Computed values

* GaN(10-10), otherwise clean, with a single Al in the closest top site of the same kind not bonded to the site, reaction NH3(g) + CH3* → NH2* + CH4(g) (exchange with a surface group; the molecule's H atom bonds to the surface group's C atom, and the rest of the molecule stays on the surface) at a surface Ga atom, H on an adjacent N, 1.32 nm² surface cell: ωB97M-V//r2SCAN+rVV10 (remark: not checked against measurements) ΔE_ads before reaction (negative if bound) -1.98 eV, reaction energy from separated reactants to separated products -0.72 eV, E(adsorbed products) − E(separated reactants), before desorption -0.64 eV
* clean Si-Co-Si trilayer-terminated CoSi2(111), C atom (bonded to 3 H and Al) of intact adsorbed AlMeCl2, surface coverage 0.91 nm⁻²: RPBE ΔSCF on r2SCAN+rVV10 geometries (remark: its lab check passed, but had no case like this; at best metastable, as a reacted form is lower) binding energy of the C 1s photoemission line (zero at the Fermi level, calibrated using one measured line) 283.16 eV
* α-cristobalite SiO2(101) with 4.9 single silanols per nm², reaction La-O-H* + GaMe3 → La-O-GaMe2* + CH4 (next cycle's ligand exchange; following O-H* + LaCp3 → O-La(C5H5)2* + CpH and then O-La(C5H5)2* + H2O → O-La(C5H5)(OH)* + CpH and then O-La(C5H5)(OH)* + H2O → O-La(OH)2* + CpH; the grafted La is bonded to two O and two OH of the surface), 1.63 nm² cell: RPBE//r2SCAN+rVV10 (remark: not checked against measurements; the starting surface has a lower form) pre-reaction adsorption energy (negative = energetically favorable) -0.27 eV, reaction energy from separated reactants to separated products -0.60 eV, ΔE from infinitely separated reactants to infinitely separated products for the best of the sites tested -0.73 eV, energy of reaction with all products still adsorbed, relative to the isolated reactants -0.55 eV, energy change on desorption of the product molecule (adsorbed → gas) -0.04 eV
* gaseous GeMe3(NHMe), name: trimethyl(methylamino)germane: G0W0@ωB97X-D3(BJ)//ωB97X-D3(BJ) (remark: not checked against measurements) binding energy of the occupied level numbered 10 from the HOMO, degenerate sets counted once 21.3 eV, binding energy of the occupied level numbered 11 from the HOMO, degenerate sets counted once 22.0 eV, binding energy of the occupied level numbered 12 from the HOMO, degenerate sets counted once 22.9 eV, binding energy of the occupied level numbered 13 from the HOMO, degenerate sets counted once 26.7 eV
* bilayer of GaSe-type GaInS2 (S-In-Ga-S from the bottom) on GaSe-type GaInS2 (S-Ga-In-S from the bottom) in AbbA BccB stacking, stacking written from the bottom layer up, anion sites capitalized: r2SCAN+rVV10 (remark: not checked against measurements) valence band edge vs. the vacuum level above the top surface (at 0.21 of the way along Γ→K) -6.125 eV, proportion of the valence-band-edge state localised in layer 1 from the bottom 50 %, proportion of the valence-band-edge state localised in layer 2 from the bottom 50 %, EC(Γ) − E_vac,top -4.117 eV, CBM weight on layer 1 from the bottom 49 %, CBM weight on layer 2 from the bottom 51 %
* amorphous In-Ga-Zn oxide (In:Ga:Zn = 3:2:1), O vacancy with one H 2.8 Å away (charge 0; as H on metal; the missing O was bonded to 1 In, 1 Ga and 2 Zn; the metals nearest to the vacant site are Ga at 2.0 Å, In at 2.0 Å, Zn at 2.2 Å, Zn at 2.5 Å and In at 3.6 Å): r2SCAN (remark: not checked against measurements; a learned potential made the glass; it may ionize in a larger cell; this form is never the stable one in HSE06) rms EPR linewidth ΔB_rms (whole pattern, In, Ga and H hyperfine structure) 212.1 mT, root-mean-square width of the entire electron spin resonance spectrum arising from indium, gallium and hydrogen hyperfine interactions (neglecting the nucleus that broadens it most) 34.1 mT, spin PR (fraction of the ~170-atom supercell) 0.064
* V on Si's site with added H near the interface of nitrided SiO2 on the polar faces of 4H-SiC, Si-face 4H-SiC(0001)/nitrided SiO2 interface 1, 3.1 Å on the 4H-SiC side: HSE06 (remark: one site in one model; this method missed its lab check) A_iso(51V) of the atom with the highest spin population, q = -1 -132.2 MHz
* isolated W adatom on Pt(111) covered with 0.25 ML of I: PBEsol (remark: the same calculation in r2SCAN+rVV10 missed its lab check on metal adatoms; the added element's arrangement is assumed) energy of adsorption from the free atom (negative for stable adsorption) -7.987 eV
* Si2N2O (disilicon dinitride oxide) [Cmc21], vanadium replacing Si, charge 0, spin 1/2, about C1 symmetry, nucleus: N with 2 Si at 1.71 to 1.72 Å and 1 V at 1.84 Å, 1.84 Å from the atom with the most spin: PBEsol on HSE06 geometries ¹⁴N isotropic hyperfine coupling constant -6.24 MHz, nitrogen-14 anisotropic hyperfine parameter (A∥ − a)/2 -1.57 MHz, spin-up minus spin-down electron count in the atom's Voronoi cell 0.006 electrons
* H migration toward the surface in a ferromagnetic Co(0001) slab, H overlayer of areal density 10.5 nm⁻² (5 atoms per cell), most weakly held atom rising from its optimal site 2.15 to 4.3 Å beneath the surface to its optimal site no more than 2.15 Å beneath it, remainder left adsorbed: RPBE on rescaled rev-vdW-DF2 geometries (remark: not checked against measurements) overall ΔE‡ (no ZPE correction) 0.60 eV
* HfSiO4 (hafnium silicate) [I41/amd], Ti replacing Hf, N↑ − N↓ equivalent to 1 μB at q = -1 and 2 μB at q = -2: r2SCAN (remark: from an extrapolated curve; such values missed their lab check) Franck–Condon shift dFC in charge state -2, from the geometry of charge state -1 0.90 eV, dimensionless Huang–Rhys coupling constant S for the defect relaxing in charge state -2 from its charge -1 geometry 21
* aqueous conversion of [Zn(CH2N5)2(OH)(H2O)]⁻ (distorted tetrahedral, singlet, ligand bound by 2 ring N) to [Zn(CH2N5)2(OH)]⁻ (trigonal planar, singlet, ligand bound by 2 ring N), balanced by liquid water; ligand, in any protonation state: 5-aminotetrazolate: r2SCAN-D4/SMD//B3LYP-D4 with no outer waters (remark: not checked against measurements) standard free energy change ΔG° at 25 °C 18.5 kJ mol⁻¹